Simulation summary

At the DFT-LDA level, Ge4Te3Se (R3m) shows a B0 of 46 GPa. According to DFT-LDA, Sn₃Sb₂As (Immm, orthorhombic) has a B0 of 64 GPa. According to r2SCAN meta-GGA, ordered Ga₀.₅In₀.₅N (P3m1, trigonal) has a B0 of 160 GPa. According to MACE-MPA-0 (machine-learned potential), RuCoSi₂ (P4/mmm, tetragonal) has a B0 of 264 GPa. At the rigid-ion Morse (force field) level, Mg₂TiGeO₆ (R3, rhombohedral) shows a B0 of 176 GPa. According to PET-OMat-S (machine-learned potential), Ni₄InSb (P6̄m2, hexagonal) has a B0 of 144 GPa. At the PET-OMat-S (machine-learned potential) level, TiWGe (P-62m) shows a B0 of 185 GPa. At the SevenNet-l3i5 (machine-learned potential) level, MgCd₂Hg₃O₆ (Cm, monoclinic) shows a B0 of 83 GPa. According to PET-OMAD-S+D3(BJ) (machine-learned potential), K₄AgAuAs₂ (C2/m, monoclinic) has a B0 of 27 GPa. At the EAM (force field) level, CoPtNi (Imm2) shows a B0 of 205 GPa. At the DFT (PBEsol) level, In₂AlGaP₂As₂ (Fmm2, orthorhombic) shows a B0 of 69 GPa. According to PET-MAD-S 1.6 (machine-learned potential), Al4AsP2Sb (Amm2) has a B0 of 67 GPa. At the DFT (PBEsol) level, TaMoC₂ (P6̄m2, hexagonal) shows a B0 of 340 GPa. According to DFT (PBE), Al6P3Sb2As (C2) has a B0 of 66 GPa. At the MACE-MPA-0 (machine-learned potential) level, PtCrSb₂ (P3̄m1, trigonal) shows a B0 of 87 GPa. At the SevenNet-l3i5 (machine-learned potential) level, IrRuRh₃NiAl₆ (Fmmm, orthorhombic) shows a B0 of 196 GPa. At the DFT (PBEsol) level, TiTaC (R3m, rhombohedral) shows a B0 of 199 GPa. According to CHGNet 0.3.0 (machine-learned potential), Hf2CN (P4/mmm) has a B0 of 287 GPa. According to DFT (PBE), Ti3Mo3Al2C4 (P3m1) has a B0 of 199 GPa. According to MACE-MPA-0 (machine-learned potential), ScVSi₄ (F222, orthorhombic) has a B0 of 141 GPa. At the DFT (PBE) level, In3AlGa2P3As3 (P31m) shows a B0 of 57 GPa. At the MACE-MPA-0 (machine-learned potential) level, Pd₆Si₂Ge (P6̄, hexagonal) shows a B0 of 161 GPa. At the MEAM (force field) level, FeCo₄ (Immm, orthorhombic) shows a B0 of 198 GPa. In the lab, BaSnO3 (Pm-3m) shows a bulk modulus of 146 GPa (cubic, ceramic). At the rigid-ion Morse (force field) level, cubic barium stannate shows a B0 of 154 GPa. According to MACE-MPA-0 (machine-learned potential), ScNbSi₂ (Pmc2₁, orthorhombic) has a B0 of 153 GPa. At the PET-OMAD-S (machine-learned potential) level, Si3GeSn2 (Cm) shows a B0 of 64 GPa. At the DFT (PBEsol) level, InGaAl₁₀As₁₂ (Amm2, orthorhombic) shows a B0 of 71 GPa. At the PET-OMat-S (machine-learned potential) level, HfZrN2 (I41/amd) shows a B0 of 244 GPa. At the r2SCAN+D3(BJ)-ATM level, BaLiAgGeSe₄ (I4̄, tetragonal) shows a B0 of 40 GPa. According to DFT (PBEsol), Ba₂SnPbO₆ (Fm3̄m, cubic) has a B0 of 125 GPa. At the PET-OMat-S (machine-learned potential) level, Ni₃RuAl₄ (Im3̄m, cubic) shows a B0 of 171 GPa. According to SevenNet-0 (machine-learned potential), CdInAlO₄ (Imma, orthorhombic) has a B0 of 144 GPa.